Within r2SCAN, monoclinic Pt$_2$CoV$_2$ (C2/m) is found to have a cell volume per atom of 13.7 Å^3/atom.